Calculated properties

MoO(CH$_{2}$CHCH$_{2}$)(a) → MoO(a) + CH$_{2}$CHCH$_{2}$(a) on the molybdenum (111) surface was studied in harmonic transition-state theory on r2SCAN+rVV10//rev-vdW-DF2 (remark: the same calculation in rev-vdW-DF2 missed its lab check on barriers; DFT didn't follow the whole path), where its base-10 logarithm of the forward reaction rate constant in s⁻¹ at 200 °C equals 6.5, its base-10 logarithm of the forward reaction rate constant in s⁻¹ at 300 °C equals 7.8, its base-10 logarithm of the forward reaction rate constant in s⁻¹ at 400 °C equals 8.7 and its log10(k$_{rev}$/s⁻¹) at 300 °C, per site at unit coverages equals 9.7.

Ir(acac)3(ads) → Ir(CH$_{3}$C(O)CC(CH$_{3}$)O)(acac)2(ads) + H(ads) on C$_{2}$H$_{5}$-precovered Ir(111) (3.1 C$_{2}$H$_{5}$/nm²) (1.61 nm² cell, acac: acetylacetonate) was studied in harmonic transition-state theory on RPBE//rev-vdW-DF2 (remark: the barrier may be too high, as the path starts above the reactants' lowest state; may be too fast, as any rise to the separated fragments isn't counted; the reactant is unbound in this method, so this means little), where its base-10 logarithm of the forward reaction rate constant in s⁻¹ at 200 °C equals -1.1, its base-10 logarithm of the forward reaction rate constant in s⁻¹ at 300 °C equals 1.2 and its base-10 logarithm of the forward reaction rate constant in s⁻¹ at 400 °C equals 2.9.

the reaction Cu(hfac)* → Cu* + hfac* on Al/Cu-terminated η2-CuAl(001) (axes b < c < a) (hfac: hexafluoroacetylacetonate) was studied in harmonic transition-state theory on RPBE//rev-vdW-DF2, where its base-10 logarithm of the forward reaction rate constant in s⁻¹ at 200 °C equals 5.6, its base-10 logarithm of the forward reaction rate constant in s⁻¹ at 300 °C equals 6.8, its base-10 logarithm of the forward reaction rate constant in s⁻¹ at 400 °C equals 7.7 and its log10(k$_{rev}$/s⁻¹) at 300 °C, per site at unit coverages equals 6.7.

Within harmonic transition-state theory on r2SCAN+rVV10//rev-vdW-DF2, RhO(acac)(a) → RhO(a) + acac(a) on rhodium(100) (acac: acetylacetonate) (remark: the same calculation in rev-vdW-DF2 missed its lab check on barriers) is found to have a base-10 logarithm of the forward reaction rate constant in s⁻¹ at 200 °C of 5.7, a base-10 logarithm of the forward reaction rate constant in s⁻¹ at 300 °C of 6.9, a base-10 logarithm of the forward reaction rate constant in s⁻¹ at 400 °C of 7.8 and a log10(k$_{rev}$/s⁻¹) at 300 °C, per site at unit coverages of 9.6.

Within harmonic transition-state theory on optB88-vdW//rev-vdW-DF2, the reaction Ru(CH2CHCHCH2)(PhEt)* → Ru(PhEt)* + CH2CHCHCH2* on Ru(0001) precovered with 7.5 H per nm² (1.59 nm² cell, PhEt: ethylbenzene) (remark: the same calculation in rev-vdW-DF2 missed its lab check on clean surfaces' barriers; a bond is so stretched that an adsorbate may be little more than its pieces; the barrier may be far too high, as the path may not begin at the reactant's lowest pose; DFT didn't follow the whole path; may be too fast, as any rise to the separated fragments isn't counted) is found to have a base-10 logarithm of the forward reaction rate constant in s⁻¹ at 200 °C of 0.5, a base-10 logarithm of the forward reaction rate constant in s⁻¹ at 300 °C of 2.5 and a base-10 logarithm of the forward reaction rate constant in s⁻¹ at 400 °C of 3.9.

SiICH₂CHCH₂* → SiCH₂CHCH₂* + I* on the Ni/Si-terminated NiSi(010) surface (lattice parameters b < a < c) was studied in harmonic transition-state theory on rev-vdW-DF2 (remark: this method missed its lab check on barriers), where its base-10 logarithm of the forward reaction rate constant in s⁻¹ at 200 °C equals 11.0, its base-10 logarithm of the forward reaction rate constant in s⁻¹ at 300 °C equals 11.2, its base-10 logarithm of the forward reaction rate constant in s⁻¹ at 400 °C equals 11.4 and its log10(k$_{rev}$/s⁻¹) at 300 °C, per site at unit coverages equals 10.6.

Within harmonic transition-state theory on rev-vdW-DF2, dissociation of adsorbed CH$_{2}$C(C)CH$_{2}$ into CH$_{2}$C(C)CH* and H* on Al-terminated ZrAl$_{3}$(110) (D0₂₃ structure) (remark: this method missed its lab check on barriers) is found to have a base-10 logarithm of the forward reaction rate constant in s⁻¹ at 200 °C of 0.3, a base-10 logarithm of the forward reaction rate constant in s⁻¹ at 300 °C of 2.5, a base-10 logarithm of the forward reaction rate constant in s⁻¹ at 400 °C of 4.1 and a log10(k$_{rev}$/s⁻¹) at 300 °C, per site at unit coverages of 2.1.

the splitting of surface-bound Si$_{3}$H$_{8}$ into surface-bound SiH$_{3}$SiH$_{2}$SiH$_{2}$ and H on the Co/Si-terminated (100) face of CoSi already carrying 4.3 PF$_{3}$ adsorbates per square nanometer (1.17 nm² cell) was studied in harmonic transition-state theory on RPBE//rev-vdW-DF2, where its base-10 logarithm of the forward reaction rate constant in s⁻¹ at 200 °C equals 10.8, its base-10 logarithm of the forward reaction rate constant in s⁻¹ at 300 °C equals 11.2, its base-10 logarithm of the forward reaction rate constant in s⁻¹ at 400 °C equals 11.5 and its base-10 logarithm of the reaction probability per incident gas molecule at 300 °C, if not blocked by the layer equals -7.6.

the decomposition of adsorbed HCHO to adsorbed CH$_{2}$ and adsorbed O on silicon-terminated HfSi(210) (indexed with b < c < a) was studied in harmonic transition-state theory on optB88-vdW//rev-vdW-DF2 (remark: the same calculation in rev-vdW-DF2 missed its lab check on barriers), where its base-10 logarithm of the forward reaction rate constant in s⁻¹ at 200 °C equals 6.5, its base-10 logarithm of the forward reaction rate constant in s⁻¹ at 300 °C equals 7.8, its base-10 logarithm of the forward reaction rate constant in s⁻¹ at 400 °C equals 8.6, its log10(k$_{rev}$/s⁻¹) at 300 °C, per site at unit coverages equals -7.4 and its log10 of the reactive sticking coefficient at 300 °C equals 0.0.

the reaction Al(CH$_{3}$)$_{2}$Cl* → Al(CH$_{3}$)$_{2}$* + Cl* on Al-terminated RuAl(100) precovered with 2.5 acac per nm² (1.61 nm² cell, acac: acetylacetonate) was studied in harmonic transition-state theory on RPBE//rev-vdW-DF2 (remark: the saddle has no imaginary mode on a rigid slab; may be too fast, as any rise to the separated fragments isn't counted), where its base-10 logarithm of the forward reaction rate constant in s⁻¹ at 200 °C equals 2.6, its base-10 logarithm of the forward reaction rate constant in s⁻¹ at 300 °C equals 4.2 and its base-10 logarithm of the forward reaction rate constant in s⁻¹ at 400 °C equals 5.3.

Within harmonic transition-state theory on rev-vdW-DF2, the reaction Cu(dmap)2* → Cu(dmap)* + dmap* on Al-terminated θ-CuAl2(001) precovered with 2.7 CH3CH(CH2)CH3 per nm² (1.83 nm² cell, dmap: 1-dimethylamino-2-propoxide) (remark: this method missed its lab check on clean surfaces' barriers; the surface itself rearranges; the layer rearranges into a higher form than its reference, and a lower one may exist; the search may have missed a lower arrangement of the layer; may be too fast, as any rise to the separated fragments isn't counted) is found to have a base-10 logarithm of the forward reaction rate constant in s⁻¹ at 200 °C of 11.7, a base-10 logarithm of the forward reaction rate constant in s⁻¹ at 300 °C of 11.8 and a base-10 logarithm of the forward reaction rate constant in s⁻¹ at 400 °C of 11.9.

Within harmonic transition-state theory on RPBE//rev-vdW-DF2, the reaction Mo(NH2)Cp2* → Mo(NH2)(Cp)* + (Cp)* on Mo/N-terminated β-Mo2N(001) (remark: an adsorbate's ring lies on the surface, and has nearly left its metal) is found to have a base-10 logarithm of the forward reaction rate constant in s⁻¹ at 200 °C of 5.4, a base-10 logarithm of the forward reaction rate constant in s⁻¹ at 300 °C of 6.7 and a base-10 logarithm of the forward reaction rate constant in s⁻¹ at 400 °C of 7.6.

splitting of SiCl$_{4}$* into SiCl$_{3}$* and Cl* on Si-terminated RhSi(011) in the MnP structure type, indexed with b < a < c, precovered by 12.6 Si per square nanometre (1.58 nm² cell) was studied in harmonic transition-state theory on optB88-vdW//rev-vdW-DF2 (remark: the same calculation in rev-vdW-DF2 missed its lab check on clean surfaces' barriers; the search may have missed a lower arrangement of the layer; the saddle is mainly another motion than the bond's breaking; may be too fast, as any rise to the separated fragments isn't counted), where its base-10 logarithm of the forward reaction rate constant in s⁻¹ at 200 °C equals 7.2, its base-10 logarithm of the forward reaction rate constant in s⁻¹ at 300 °C equals 8.1, its base-10 logarithm of the forward reaction rate constant in s⁻¹ at 400 °C equals 8.7 and its log10 of the reactive sticking coefficient at 300 °C equals -3.0.

the reaction Al(C2H5)2(Cp)* → Al(C2H5)(Cp)* + C2H5* on Al-terminated Ni2Al3(10-11) was studied in harmonic transition-state theory on RPBE//rev-vdW-DF2 (remark: an adsorbate's ring lies on the surface, and has nearly left its metal; no saddle was found on the path), where its base-10 logarithm of the forward reaction rate constant in s⁻¹ at 200 °C equals 8.6, its base-10 logarithm of the forward reaction rate constant in s⁻¹ at 300 °C equals 9.2, its base-10 logarithm of the forward reaction rate constant in s⁻¹ at 400 °C equals 9.7 and its log10(k$_{rev}$/s⁻¹) at 300 °C, per site at unit coverages equals 4.0.

CHCCHCHCO(a) → CHCHCCH(a) + CO(a) on the platinum (111) surface was studied in harmonic transition-state theory on rev-vdW-DF2 (remark: this method missed its lab check on barriers), where its base-10 logarithm of the forward reaction rate constant in s⁻¹ at 200 °C equals 6.6, its base-10 logarithm of the forward reaction rate constant in s⁻¹ at 300 °C equals 7.9, its base-10 logarithm of the forward reaction rate constant in s⁻¹ at 400 °C equals 8.7 and its log10(k$_{rev}$/s⁻¹) at 300 °C, per site at unit coverages equals 3.0.

Within harmonic transition-state theory on rev-vdW-DF2, the reaction Al(C2H5)F* → Al(C2H5)* + F* on Al-terminated NiAl(100) (remark: this method missed its lab check on barriers) is found to have a base-10 logarithm of the forward reaction rate constant in s⁻¹ at 200 °C of 8.8, a base-10 logarithm of the forward reaction rate constant in s⁻¹ at 300 °C of 9.5, a base-10 logarithm of the forward reaction rate constant in s⁻¹ at 400 °C of 10.0 and a log10(k$_{rev}$/s⁻¹) at 300 °C, per site at unit coverages of 5.9.